Simulation summary

HSE06 hybrid DFT predicts that Ba₆CdSn₃Nb₂O₁₈ (I4/m, No. 87) (carriers: holes) (remark: or more) has a maximum effective mass of holes over all directions with the HSE06 hybrid functional of 50 m_e.